DFT results

- gas-phase dissociation SnMe3(acac)⁺ → SnMe3 + acac⁺ (rearranged), acac: acetylacetonato: ωB97M-V//ωB97X-D3(BJ) (remark: not checked against measurements) dissociation energy at 0 K 4.08 eV
- monoclinic ZrO2 in P21/c, N on O's site next to Si on Zr's site, charge +3, on the O site with 3 Zr at 2.05 to 2.16 Å, atom: Si with 4 O at 1.71 to 1.80 Å and 1 N at 1.82 Å, part of the defect: r2SCAN ΔSCF (remark: such values missed their lab check; the frozen core may make Si's shifts 10 to 20% too large) Si 2p XPS chemical shift vs. Si on the Zr site (q = 0) 0.60 eV, initial-state Si 2p binding-energy shift with respect to the Si_Zr defect with charge 0 0.81 eV, final-state component of the Si 2p CLS (vs. Si_Zr with q = 0) -0.21 eV
- SiGe (F-43m) with Sb on 3.7% of the Ge sites (8.7×10²⁰ cm⁻³), ordered alloy, periodic array of neutral dopants, at the undoped r2SCAN lattice, no spin-orbit coupling: LAK on r2SCAN geometries (remark: not checked against measurements) folding-corrected band slope dE/dk at the Fermi surface relative to the undoped band's 0.99, spectral weight of the unfolded band at the Fermi surface 98 %, Sb-derived fraction of the band at the Fermi level EF 5.4 %, percentage contribution of the replaced atom to the undoped band at the Fermi level 2.0 %
- La- and Mo-codoped o-HfO2 (Pca2₁), La at 6.25% and Mo at 3.12% of the cation sublattice, stress-free, one Hf29La2MoO64 SQS, monodomain, 1 = long axis, 3 = polarization direction with fluorite as the nonpolar reference: r2SCAN (remark: not checked against measurements) C44 88 GPa, C55 74 GPa, C66 115 GPa
- (101) face of alpha-cristobalite SiO2 carrying 4.9 hydroxyls per square nanometre as single silanols, N atom (in C9H17N2O3Zr; bonded to 2 C and Zr; accepting an H bond from O; one of 2 alike) of the adsorbed product of the step O-Zr(C5H5)(NMe2)2* + O3 → O-Zr(C5H5)(NMe2)(NMeCH2-OOOH)* (earlier: ZrCp(NMe2)3 binds at O-H and loses NMe2 as HNMe2), adsorbed at a surface density of 0.61 × 10¹⁴ per cm²: PBEsol ΔSCF on r2SCAN+rVV10 geometries (remark: not checked against measurements; the product may have lower forms) N 1s core-level shift relative to N bonded to 2 C and Zr in gas-phase ZrCp(NMe2)3 0.74 eV
- amorphous In-Zn oxide (In:Zn = 5:1), O atom (bonded to 3 In at 1.99 to 2.08 Å), defect-free, quenched sample 1: r2SCAN with semicore states (remark: such values missed their lab check; a learned potential made the glass) oxygen-17 quadrupolar coupling C_Q 5.13 MHz
- low-k organosilicate glass (SiCOH) with a 2:3 CH3:Si ratio (Si27C18O45H54 supercell), one CH4 molecule, at the bottleneck of one simulation cell, centered 2.17 Å from the nearest atom of the unperturbed glass, shortest guest–host contact H···H 2.23 Å: r2SCAN+rVV10 (remark: not checked against measurements; the glass is a bond-switching model) percolation barrier for permeation through the glass, measured from the free gas 0.12 eV, diffusion barrier (highest point on the lowest-barrier path through the glass, relative to the lowest-energy site) 0.40 eV, zero-point vibrational energy correction to the permeation barrier height 0.07 eV
- H interstitial at the a-SiO2/a-InGaZnO4 interface, structural model 2, on the a-SiO2 side, 0.9 Å from interface 2, bonds: 1 O at charge +1, 1 Zn at charge -1: HSE06 (remark: one site in one model; one charge is only metastable; its depth differs with its charge; this method missed its lab check; includes rebonding) ΔQ (+1/-1) 14.9 amu^½ Å
- potassium adatom on free-standing single-layer 1T-PtS2: r2SCAN+rVV10 (remark: not checked against measurements) formation energy for charge state q = 0, with μ_K from body-centered cubic K -1.44 eV
- (111) face of bare copper, ordered monolayer of the thiol C6H6S (R-SH → RS* + ½ H2, R = phenyl), packing density 5.21 molecules/nm², 2 per supercell: BEEF-vdW on rev-vdW-DF2 geometries (remark: this kind of calculation missed its lab check; without the metal adatoms that real thiolates bind; such changes were mostly too negative) work function shift ΔΦ on coating -1.41 eV
- Si(001)-(2×1) with SB steps lacking rebonded edge atoms and H passivation away from the reaction site, reaction Si2H6(g) → Si2H5* + H* (dissociative adsorption) at two neighbouring atoms of a step's edge (bare Si and bare Si), slab model with a 4.73 nm² lateral cell: RPBE//r2SCAN+rVV10 (remark: r2SCAN+rVV10 missed its lab check on barriers; a spin crossing wasn't calculated; its electronic state is in doubt) Ea (relative to the adsorbed state) 0.22 eV, ETS relative to separated reactants 0.65 eV, Ea,rev 2.25 eV, overall energy barrier (largest rise from any state to a later one) 0.65 eV
- clean TiN(100), reaction [C6H6N]* + MoOCl4 → Cl* + [C6H6N]MoOCl3 at a full inhibitor layer of aniline (bound by aniline → C6H6N* + ½ H2; 4.5 per nm²), in-plane cell area 1.78 nm², pressure of the gas 10 Pa: transition-state theory on optB88-vdW//r2SCAN+rVV10 (remark: not checked against measurements; an unconfirmed saddle; its electronic state is in doubt; other bonds change too; the adsorbed precursor is ionized, so this holds only at about one per cell; with estimated vibrations) Arrhenius activation energy of the reaction from the adsorbed state at 400 °C 0.97 eV, log10[k(400 °C)/s⁻¹] for the adsorbed precursor state reacting 3.6